DD-RSH-CAM predicts that C replacing Sc (C_Sc) in Al7N8Sc (space group No. 8) (ordered phase of the alloy) (remark: a charge may not be stable; this method missed its lab check on levels) has a zero-phonon line energy E_ZPL for capture of a hole by the defect with charge 0 of 4.75 eV, a dFC (hole capture, initial charge state 0) of 1.27 eV, an average phonon energy ⟨ħω⟩ for hole trapping at a defect of charge 0 of 75 meV, a Huang–Rhys factor S (lower bound, hole capture, q = 0) of 16.9, a classical hole capture barrier from the configuration coordinate diagram (initial charge 0) of 2.37 eV and a luminescence band maximum for radiative capture of a hole by the defect with charge 0 of 3.47 eV.